Within r2SCAN, Pd₅MnAs (space group P4/mmm) (remark: not the ground state) is found to have a net magnetic moment μ of 0.00 μB/atom.

Ga3AlPAs3 (space group Pmm2) (-1.5% uniaxial strain along [100]) was studied in HSE06, where its cell volume per atom equals 22.0 A^3/atom.

Within PET-MAD-S 1.6 (machine-learned potential), CaRh3Si2 (space group P6/mmm) is found to have a lowest zone-center optical phonon frequency (negative if imaginary) of 108.6 cm^-1.

Pb₅Mg₂S₅Se₂ (space group Cm) was studied in r2SCAN, where its cell volume per atom equals 24.9 A^3/atom.